Computed values

| formula | space group | system | measured | functional | result |
|---|---|---|---|---|---|
| perovskite YGaO$_3$ | Pnma | - | - | r²SCAN | incompressibility 201 GPa |
| skutterudite nickel triphosphide | - | temperature: 1200 | - | PET-MAD, by classical dynamics at 300 K | linear expansion coefficient α at 300 K from uMLIP molecular dynamics 10.4 ppm/K |
| dimanganese phosphide (Mn$_2$P) | Pnma | - | - | r²SCAN | elastic shear modulus 99 GPa; Young's modulus 252 GPa |
| Ba$_2$ScS$_3$ | C2/m | neutral missing S atom (V$_{\mathrm{S}}$) | - | r2SCAN+rVV10 | change in net spin moment caused by a single vacancy 0.08 μ_B |
| iridium disulfide (IrS$_2$) | Pnma | - | density = 8.43 g/cm³ (orthorhombic), cohesive energy = 4.77 eV per atom | r²SCAN | mass density 8.43 g/cm^3; ΔE vs. competing phases -51 meV/atom; cohesive energy E$_c$ 4.84 eV atom⁻¹ |
| wurtzite AlSb | P63mc | - | AlSb (zincblende, F-43m): bulk modulus = 59 GPa | r2SCAN+rVV10 | incompressibility 57 GPa |
| Zn$_2$Si$_3$O$_8$ | P4$_3$32 | - | - | HSE06 | computed direct gap E$_g$^dir 6.21 eV |
| Ta$_5$S | P4/nmm | - | - | r2SCAN+rVV10 | magnetic moment per atom 0.0 μ_B/atom |
| ordered HfTe$_{0.5}$Se$_{1.5}$ | C2/m | - | - | r2SCAN+rVV10 | elastic shear modulus 22 GPa; Young's modulus 55 GPa |
| Zn$_4$GeTe$_5$ | P3m1 | - | - | r2SCAN+rVV10 | incompressibility 49 GPa |
| Ni$_2$Cu$_2$Zn$_3$Sn | I$\bar{4}$2d | - | - | HSE06 | formation enthalpy -0.2 eV atom⁻¹ |
| Ni5OF8 | C2/m | - | - | r2SCAN+U | elastic shear modulus 35 GPa; Young's modulus 91 GPa |
| NaSr$_4$GdYAl(BO$_3$)$_6$ | P1 | - | - | r²SCAN | formation enthalpy -3.1 eV atom⁻¹ |
| Ca$_2$LaTaO$_6$ | R3 | - | - | r²SCAN | mass density 5.88 g/cm^3; cohesive energy E$_c$ 6.73 eV atom⁻¹ |
| silver hexafluoroaluminate (Ag$_3$AlF$_6$) | C2/m | - | - | r²SCAN | V/N 13 A^3/atom |
| CsScTe$_2$ | R$\bar{3}$m | - | - | r2SCAN+rVV10 | V/N 35 A^3/atom |